Within DFT-r2SCAN, WMo in Cm is found to have a ΔHf of 0.00 eV per atom.

Within DFT-r2SCAN, Zr3Be2B4 in C2/m is found to have a ΔHf of -0.79 eV per atom.

HfV5Mo6 in Immm was studied in DFT-r2SCAN, where its plasma frequency ωp equals 6.44 eV, its √⟨v_F²⟩ equals 5.35 ×10⁵ m/s, its figure of merit ρ0λ equals 6.99 ×10⁻¹⁶ Ω m², its smallest principal plasma frequency equals 5.46 eV, its largest principal value of ωp equals 7.39 eV and its resistivity–mean free path product along the best axis equals 5.55 ×10⁻¹⁶ Ω m².

Ba5RhAu2 in Pbam was studied in DFT-r2SCAN, where its mean atoms-in-molecules (AIM) basin volume for Ba equals 33.1 Å³, its mean atoms-in-molecules (AIM) basin volume for Rh equals 40.9 Å³ and its mean atoms-in-molecules (AIM) basin volume for Au equals 46.0 Å³.

Na4ScPu3S8 in R-3m was studied in r2SCAN shifted to the HSE06 gap, where its theoretical optical absorption onset relative to Eg equals 0.00 eV, its threshold energy for direct absorption of 10 per micrometer equals 2.26 eV, its optical absorption coefficient for vertical transitions at a wavelength of 589 nm equals 0.00 per μm and its photovoltaic efficiency limit of a 0.5 μm film from direct optical transitions equals 20.0 %.

Within DFT-r2SCAN, BaCu2P2 in I4/mmm is found to have a mean interband ε″ (800–2500 nm) of 9.3.

Within DFT-r2SCAN, hexagonal perovskite Ba3MgRu2O9 is found to have an avg. Bader charge (Ba) of 1.61 e, an avg. Bader charge (Mg) of 1.77 e, an avg. Bader charge (Ru) of 2.02 e and an avg. Bader charge (O) of -1.18 e.

Co3Ir in Pnma was studied in DFT-r2SCAN, where its smallest cobalt–cobalt separation d_min equals 2.50 angstrom and its closest Co–Ir contact distance equals 2.52 angstrom.

La6SnTe5 in C2/m was studied in r2SCAN+rVV10, where its partial DOS of La 5d states at EF per eV and La atom equals 0.76, its partial DOS of La 4f states at EF per eV and La atom equals 0.16, its partial DOS of Sn 5s states at EF per eV and Sn atom equals 0.003, its partial DOS of Sn 5p states at EF per eV and Sn atom equals 0.15, its partial DOS of Te 5s states at EF per eV and Te atom equals 0.003 and its partial DOS of Te 5p states at EF per eV and Te atom equals 0.064.

C16H16I2O14Zn2 in C2 was studied in r2SCAN+rVV10, where its O 2p orbital occupancy per atom equals 4.9, its O 2p-band center vs. VBM (occupied states) equals -3.77 eV, its I 5p orbital occupancy per atom equals 4.9 and its I 5p-band center vs. VBM (occupied states) equals -1.31 eV.

Within r2SCAN+rVV10, BaCa2SnBr8 in P2/m is found to have an electron effective mass me* at 2° to [10−1] of 0.35 mₑ and an effective mass of electrons in the [101] direction of 6.5 mₑ.

platinum dioxide (PtO2) in R-3m was studied in r2SCAN+rVV10, where its Pt 5d orbital occupancy per atom equals 7.6, its Pt 5d-band center vs. VBM (occupied states) equals -3.83 eV, its O 2p orbital occupancy per atom equals 4.8 and its O 2p-band center vs. VBM (occupied states) equals -4.33 eV.

Within r2SCAN+rVV10, C12H9BrN4O in P-1 is found to have a ΔHf of -0.01 eV per atom.

Within DFT-r2SCAN, Cu4Ti7S16 in R3m is found to have an atomic volume of 18.3 A^3/atom.

Within DFT-r2SCAN, BaCaPdO3 in C2/m is found to have an elastic tensor component C11 of 219 GPa, an elastic tensor component C12 of 68.3 GPa, an elastic tensor component C13 of 62.6 GPa, an elastic tensor component C22 of 257 GPa, an elastic tensor component C23 of 59.3 GPa and an elastic tensor component C33 of 140 GPa.

Within DFT-r2SCAN, PdCu2Zn6 in P-62m is found to have a resistivity × MFP, worst axis of 10.7 ×10⁻¹⁶ Ω m².

Within DFT-r2SCAN, Sr2Zn in I4/mmm is found to have an avg. Bader charge (Sr) of 0.97 e and an avg. Bader charge (Zn) of -1.94 e.

Within DFT-HSE06, Na2Cd3Cl8 in C2/m is found to have a theoretical E_gap of 5.07 eV.

Within DFT-r2SCAN, VCr2Ru in F-43m is found to have an interband part of Im ε(ω) at a photon energy of 3 eV of 28 and an interband part of Im ε(ω) at a photon energy of 5 eV of 12.

BaPt2GeSi in P4/nmm was studied in DFT-r2SCAN, where its plasma frequency ωp equals 4.47 eV, its √⟨v_F²⟩ equals 5.69 ×10⁵ m/s, its figure of merit ρ0λ equals 14.7 ×10⁻¹⁶ Ω m², its smallest principal plasma frequency equals 2.53 eV, its largest principal value of ωp equals 5.17 eV and its resistivity–mean free path product along the best axis equals 10.9 ×10⁻¹⁶ Ω m².

K3UI2Br6 in C2/m was studied in r2SCAN+U, where its m*_DOS (electrons) equals 7.8 mₑ, its effective density of states in the conduction band at room temperature equals 5.4e+20 per cm³, its energy difference from the first conduction band to the next with the same spin equals 0.04 eV, its opposite-spin CB edge relative to the overall CB minimum equals 0.74 eV, its hole mass equals 11 mₑ and its effective hole mass for density of states calculations equals 9.1 mₑ.

Within DFT-r2SCAN, CaYAu2 in P4/mmm is found to have a ΔHf of -0.87 eV per atom.

Tm2Ni3B6 in Cmmm was studied in DFT-r2SCAN, where its Fermi-level density of states equals 0.33 per eV per atom.

TaNi4B2 in Cmmm was studied in DFT-r2SCAN, where its Re εr at 633 nm wavelength equals -8.8 and its imaginary part of the dielectric constant at a wavelength of 633 nm equals 23.